First-principles data

formula  space group  method  result
Ta4AuGaC2  P-6m2, No. 187  DFT-r2SCAN  ⟨q_Bader⟩(Ta) 1.47 e; ⟨q_Bader⟩(Au) -1.12 e; ⟨q_Bader⟩(Ga) -0.69 e; ⟨q_Bader⟩(C) -2.04 e
KCuUSe4  P2_1/m, No. 11  r2SCAN+rVV10  ⟨q_Bader⟩(K) 0.81 e; ⟨q_Bader⟩(Cu) 0.36 e; ⟨q_Bader⟩(U) 1.96 e; ⟨q_Bader⟩(Se) -0.78 e